Within r²SCAN with HSE06 band edges, a missing oxygen atom in beta-BaZr(PO4)2 (site 2d at 1/3 2/3 0.05) (remark: further charges may be stable; The perfect crystal gains by a distortion that a defect or a carrier set off in another calculation, so it is probably unstable at 0 K, and these numbers are for the undistorted form) is found to have a ZPL position for electron capture by a center of charge +1 of 2.89 eV, a relaxation energy E_rel (electron capture, initial charge +1) of 1.95 eV, an average phonon energy for electron capture in charge state +1 of 79 meV and a classical electron capture barrier for charge state +1 of 0.11 eV.
Within r²SCAN+U, the (10-14) surface of CaMn(CO3)2 (R-3) (ending in O over O and CaMnC2O2) is found to have an occupied surface-state level above the bulk VBM of 0.19 eV and a tensile surface stress τ averaged over in-plane directions of 1.2 N/m.
The complex formed by hafnium-site magnesium and hafnium-site magnesium in ordered Hf0.5Zr0.5O2 (Pc, monoclinic) (an ordered alloy) was studied in HSE06 (remark: Mg_Hf–Mg_Hf(-4) can rearrange into a lower defect; Mg_Hf–Mg_Hf(-4) may not be converged; shallow levels aren't counted), where its q_min (most negative stable charge) equals -4 e.
Tin-site aluminum in Ba3SnTeS4 (Cmcm, orthorhombic) was studied in r²SCAN+rVV10 with HSE06 band edges (remark: further charges may be stable), where its number of unpaired electrons in the 0 charge state equals 1 and its number of unpaired electrons in the -1 charge state equals 0.00.
The complex formed by aluminum-site titanium and aluminum-site carbon in α-Al2O3 (R-3c, rhombohedral) was studied in PBE0, where its complex binding energy (> 0 is attractive) for C_Al^+ + Ti_Al^+ ⇌ (C_Al–Ti_Al)^2+ equals 0.56 eV.
The (110) surface of Th2Ge (I4/mcm) (ending in Th over 2 Ge) was studied in r2SCAN, where its electron work function equals 2.89 eV.
Within r2SCAN, the (101) facet of Sc2Co intermetallic (I4/mcm, tetragonal) (a half-occupied layer of Co termination above Sc) is found to have a surface energy per unit area of 1.42 J/m^2.
A missing oxygen atom in KZr(HPO4)(PO4) (P2/c, monoclinic) (site 4g at 0.25 0.29 0.21, in the growth that favours it most) was studied in r²SCAN with HSE06 band edges (remark: further charges may be stable), where its formation energy (E_F = E_g/2) equals 2.81 eV.
A missing carbon atom in 4H-SiC (site 2a at 0 0 0.19, in the growth that favours it most) was studied in r²SCAN with HSE06 band edges, where its formation energy (E_F = E_g/2) equals 3.88 eV.
P on S's site in 1T-HfS2 (P-3m1) (in the growth that favours it most) was studied in r²SCAN+rVV10 with HSE06 band edges, where its ΔE_f(q = +3) with the Fermi energy at the VBM equals 0.40 eV, its ΔE_f(q = +2) with the Fermi energy at the VBM equals 1.48 eV, its ΔE_f(q = 0) with the Fermi energy at the VBM equals 1.95 eV and its ΔE_f(q = -1) with the Fermi energy at the VBM equals 2.58 eV.
The (101) facet of MnNbF6 (manganese niobium fluoride) (P-1, triclinic) (F termination above 2 F) was studied in r²SCAN+U, where its perpendicular relaxation of the outermost fluorine atoms away from the slab's central plane equals 0.06 Å.
The (11-20) facet of La3MnFeS7 (lanthanum manganese iron sulfide) (P63, hexagonal) (La termination above LaS2, from the bulk band edges) was studied in HSE06, where its ionization potential (IP) equals 4.50 eV.